compound; symmetry; system; theory; remark; computed bandgap energy [eV]; observed
LaLuO2S; P3m1; -0.75% biaxial strain in the (0001) plane; GW (G₀W₀@PBE); doubtful; 3.84; -
monoclinic zinc hexafluorostannate; Pm, #6; (100)-plane biaxial strain: -1.5%; PBE0@PBE; -; 4.81; -
cubic YAgRb₂Cl₆; Fm3̄m, #225; in the unit cell of Rb₂AgSbCl₆; PBE0@PBE; -; 6.03; -
hexagonal Pt₂MoTaSe₈; P6̄m2, #187; under uniaxial strain of +1.6% in the [11̄00] direction; r²SCAN+rVV10; -; 0.00; -
cubic TiSnO₄; F4̄3m, #216; -; r2SCAN; -; 4.65; -
cubic Ga₄SnCdO₈; F4̄3m, #216; -; HSE06@PBE; -; 1.35; -
monoclinic zirconium tetrachloride; P2/c, #13; -; HSE06@PBE; -; 5.16; -
trigonal SnSiC₂; P3m1, #156; -; PBEsol0; -; 3.43; -
WMo2S6; P3m1; -; PBE0@PBE; -; 1.97; -
tetragonal Ga₂NAs; P4̄m2, #115; -; PBE0; doubtful: the run may have ended in a false, metastable or unconverged electronic or spin state; 0.68; -
rhombohedral ZnScInO₄; R3m, #160; uniaxial strain ∥ [11̄00]: +3%, transverse dimensions constant; PBEsol; -; 1.65; -
HfNbSi2C4; P3m1; +1.5% uniaxial strain along [0001], other dimensions held; PBEsol; -; 0.00; -
hexagonal Ge₃Si₃N₈; P6̄, #174; (0001)-plane biaxial strain: +2%, cell clamped out of plane; HSE06@PBE; -; 4.22; -
α2-trititanium aluminide; -; (0001)-plane biaxial strain: -2.25%, cell clamped out of plane; PBE; -; 0.00; unstrained Ti3Al (P63/mmc): band gap = 0 eV (metallic, no gap)
cubic CaFCl; F4̄3m, #216; -; HSE06@PBE; -; 8.24; -
orthorhombic niobium dioxide; Imma, #74; -; PBE+U; -; 0.00; NbO2 (I41/a): band gap = 0.88 eV